Compound  Space group  System  lab value  Method  Remark  Result
Ag2CuAsS4  I-4  -  -  r2SCAN meta-GGA  -  volume 21 A^3/atom
Cu3VTe4  P-42m  -  -  r2SCAN+rVV10  -  theoretical density 6.36 g cm⁻³; energy relative to competing phases 58 meV per atom; cohesive energy 3.64 eV/atom
CoAl3O6  R3  -  -  r2SCAN meta-GGA  -  net spin moment 0.0 μB/atom
9R-Si  R-3m  -  Si (Fd-3m): surface energy 1.23 J/m² ({111} implied)  r2SCAN meta-GGA  -  ⟨γ⟩_Wulff 1.58 J m⁻²; largest {hkl} Wulff area fraction 15 %; flatness of the Wulff polyhedron 1; elongation ratio of the Wulff shape 1.2; Wulff crystal sphericity 0.97; formation energy ΔEf for a 5 nm crystallite 0.252 eV/atom
Ga2Hf5N3 (01-18)  R-3m  -  -  r2SCAN meta-GGA  -  work function Φ 3.3 eV
Ta5MoTe4  Cmmm  -  -  phonons alone in r2SCAN, at 300 K  -  electronic mean free path ℓ at T = 300 K calculated with r²SCAN 5.1 nm
NiPdIn2 (110)  Fm-3m  slab: large  -  learned potential, on a structure that it relaxed and DFT didn't  -  C adsorption energy from a machine-learned potential (geometry optimized with that potential, not DFT) 3.59 eV; MLIP adsorption energy of CH3 at the MLIP-relaxed geometry, without DFT relaxation 1.09 eV; C adsorption energy minus CH3 adsorption energy from a machine-learned potential (geometry optimised with that potential, not DFT) 2.50 eV
TaMoO4  Cmmm  -  -  r2SCAN+U  -  theoretical density 7.87 g cm⁻³; energy relative to competing phases 30 meV per atom
Al2Hf2O7  Fd-3m  -  -  DFT (PBEsol)  -  E_f -3.2 eV/atom
Li11Ga4C24  P-3m1  -  -  r2SCAN+rVV10  -  theoretical density 2.63 g cm⁻³; energy relative to competing phases 34 meV per atom; cohesive energy 5.59 eV/atom; total DOS at the Fermi energy 0.15 per eV per atom
Li6CdGe3Te2Se4S4  C2  -  -  evGW0  -  computed VBM–CBM gap 3.5 eV
KNi2P4  I4/mmm  -  -  DFT (PBEsol)  -  G 42 GPa; modulus of elasticity 111 GPa
Cu2MgGeSe4  I-4  -  -  r2SCAN+rVV10  -  bulk modulus K 65 GPa
Ni3Mn3V4O16  C2  -  -  r2SCAN+U  -  E_f -2.1 eV/atom
Mn8CoNiPt6  Ama2  -  -  r2SCAN meta-GGA  the magnetic order is undecided  highest magnetic moment on any atom 4.00 μB; μ0M 0.01 T; abs(P(EF)) 6 %; energy change from FM to the most stable non-FM ordering -61 meV per magnetic atom
Ti7Tl2Ga2B8  Pmn21  -  -  r2SCAN meta-GGA  -  E_f -0.8 eV/atom
CoAlO3  P21/c  -  -  r2SCAN meta-GGA  -  computed minimum direct band gap 1.76 eV
Ti6TaC7  R-3  -  -  r2SCAN meta-GGA  -  theoretical density 6.37 g cm⁻³; energy relative to competing phases -2 meV per atom; cohesive energy 7.36 eV/atom; total DOS at the Fermi energy 0.16 per eV per atom
RbKCuP  Pnma  -  -  r2SCAN+rVV10  -  theoretical density 3.24 g cm⁻³; energy relative to competing phases 41 meV per atom; cohesive energy 2.73 eV/atom
TiW2Au  P4/nmm  -  -  r2SCAN meta-GGA  -  net spin moment 0.0 μB/atom
GdAg16Cd7InSn7Te16Se16  Cmm2  -  -  r2SCAN+rVV10  -  theoretical density 5.99 g cm⁻³; energy relative to competing phases 70 meV per atom; cohesive energy 3.07 eV/atom
UOTe  P4/nmm  -  -  r2SCAN meta-GGA  -  bulk modulus K 63 GPa
CaP2O6N2H6  P-3  scheme: MBD-FI, parts: layers  -  HSE06+TS (on r2SCAN+rVV10's structures)  -  E_exf (HSE06+TS) 121.1 meV/Å²
ordered HfPtCuIn0.5Al0.5  P-4m2  -  -  r2SCAN meta-GGA  -  theoretical density 12.95 g cm⁻³; energy relative to competing phases 39 meV per atom; cohesive energy 5.44 eV/atom; total DOS at the Fermi energy 0.36 per eV per atom
Mg7Ge9O24  P2  -  -  r2SCAN meta-GGA  -  E_f -2.2 eV/atom
K5Tl(CN2)3  P1  (02-1) surface  -  r2SCAN meta-GGA  -  E_surf 0.3 J m⁻²
Zr4Mn3Fe3Si2 (0001)  P-6m2  -  -  r2SCAN meta-GGA  -  E_surf 2.3 J m⁻²
Cs13NaMgGe16  P2_1/c  -  -  HSE06 hybrid DFT  -  computed VBM–CBM gap 1.9 eV
ordered Ga0.5Al0.5AsO4 (010)  P-1  -  -  HSE06, as a correction to r2SCAN+rVV10  -  ionisation potential at the HSE06 level 10.08 eV
CaBe2Al2N4  P4/m  -  -  r2SCAN meta-GGA  -  volume 10 A^3/atom
LiNi15Th16N32  I4/m  -  -  r2SCAN meta-GGA  -  bulk modulus K 184 GPa
Zn3Ge7P6  P-4m2  -  -  r2SCAN meta-GGA  -  net spin moment 0.0 μB/atom